Formula  Symmetry  Theory  Static refractive index n(0)  Electronic dielectric constant  Index of refraction at 589 nm  Long-wavelength birefringence  Birefringence Δn at 589 nm  Absorption threshold for vertical transitions at α = 1 μm⁻¹ [eV]
NbVO4  P21/c  r2SCAN+U shifted to the HSE06 gap  2.44  5.97  2.63  0.085  0.138  2.55